DFT results

Fr3SbTe3 (space group C2/c) | HSE06 | calculated band gap: 1.6 eV
Mg₄PoSe₃ (space group #164) | G0W0 with spin-orbit coupling | calculated band gap: 0.9 eV
KCuTeO₅ (space group #11) | HSE06 | calculated band gap: 2.5 eV
magnesium tantalum nitride MgTa₂N₄ (space group #148) | HSE06 | calculated band gap: 3.9 eV
CsDyTe4 (space group P4/nbm) | HSE06 (remark: 4f levels left out) | calculated band gap: 0.7 eV
sodium calcium cobalt oxide NaCa₃CoO₆ (space group #15) | HSE06 | calculated band gap: 2.0 eV
RbMg₆AlGe₃O₁₃(OH)F (space group #2) | HSE06 | calculated band gap: 5.1 eV
KMg₁₆Zn₁₅Te₃₁Br (space group #8) | HSEsol | calculated band gap: 2.3 eV
Na8GaAl4HSi6BO26F (space group P1) | HSE06 | calculated band gap: 5.0 eV
NbKrF₇ (space group #14) | DD-RSH-CAM with spin-orbit coupling | calculated band gap: 9.2 eV
Rh15Pt9Sn4 (space group R-3m) | r2SCAN | calculated band gap: 0.0 eV
CsIn₂AsSe₂ (space group #115) | G0W0 with spin-orbit coupling | calculated band gap: 1.7 eV
Li3Cu(SO4)2·2H2O (space group P1) | HSE06 | calculated band gap: 4.6 eV
yttrium chromium oxide Y₇Cr₈O₂₄ (space group #8) | HSE06 | calculated band gap: 1.1 eV
LiZnSiO3(OH) (space group P21) | HSE06 | calculated band gap: 5.6 eV
Mo₂BC (space group #63) | PBEsol | calculated band gap: 0.0 eV; vs experiment: band gap = 0 eV (a metal, no gap)